Calculated properties

Formula	Symmetry	Case	Theory	Remark	Mean density of states in a window of roughly ±0.2 eV centred on EF [states/eV per atom]
Y₃RuGa₃Ge₂(101̄0) surface	P6̄2m	6.0-Å-thick slab	WC	-	0.656
AgInBi	F-43m	(110) surface, 4.8 Å film	hybrid DFT (HSE06)	doubtful	0.507